First-principles data

With r²SCAN, we obtain for monoclinic AlCsTe₂ in No. 5 (remark: doubtful) a volume of 46.3 Å³ per atom.